First-principles data

With r2SCAN, we obtain for AgCdICl2 [Cm] (remark: doubtful: the cell and its end members may not have kept one structure) an enthalpy of mixing ΔH_mix from the C2/m end members AgCdCl3 and AgCdI3 of 8.116 meV/atom.